First-principles data

compound  space group  system  functional  result
AlHf<sub>4</sub>N<sub>3</sub>  P6<sub>3</sub>/mmc  -  r2SCAN with the coupling to phonons  electronic heat capacity coefficient γ<sub>el</sub> (r2SCAN functional) 5.85 mJ/(mol K²)
HfZr4C4  C2/m  spin-orbit: if heavy  Ziman's formula (on r2SCAN's electron-phonon coupling, with PBEsol's spin-orbit correction)  relative increase in electron-phonon resistivity with temperature at 300 K in r²SCAN (spin-orbit correction included, if any) 0.475 % per K